Calculated properties

## gas-phase reaction Ti(NiPr2)4 → Ti(NiPr2)3 + NiPr2
ωB97M-V//PBE0-D3(BJ) results
remark: not checked against measurements
DH_298 (bond dissociation enthalpy): 231.8 kJ mol⁻¹
reaction Gibbs energy, ΔrG, at T = 298 K and p = 1 bar: 151 kJ mol⁻¹
reaction Gibbs energy, ΔrG, at T = 500 K and p = 1 bar: 99 kJ mol⁻¹
reaction Gibbs energy, ΔrG, at T = 700 K and p = 1 bar: 48 kJ mol⁻¹

## polar o-ZrO2 co-doped on the cation sublattice with In (12.5%) and Nb (12.5%), zero external stress, random alloy modelled by one Zr24In4Nb4O64 SQS
DFT (PBEsol) results
remark: not checked against measurements
a lattice parameter: 5.263 Å
lattice constant b: 5.035 Å
c-axis length: 5.071 Å

## O vacancy holding two H in amorphous In-Ga-Zn oxide (In:Ga:Zn = 1:1:2), site average
r2SCAN meta-GGA results
remark: a learned potential made the glass; not checked against measurements; in r2SCAN it would probably ionise first at some sites
minimum one-step diffusion barrier for H hopping between metal neighbors in the 0 charge state: 0.85 eV
minimum activation barrier for one-step recombination of two metal-bound H into H2 at charge 0: 1.13 eV
metal-to-oxygen transfer barrier for one of two metal-bound H (lowest single hop, giving M–H and OH, charge state 0): 1.03 eV

## wurtzite-structure Al0.67Sc0.33N with 8.33% of its cation sites occupied by B, Al28Sc16B4N48 SQS (one configuration), (0001) film strained biaxially by -3%, homogeneous +P to -P or reverse switching through the layered hexagonal structure
HSE06 on r2SCAN+rVV10 geometries results
remark: not checked against measurements
ferroelectric switching barrier: 342.2 meV per formula unit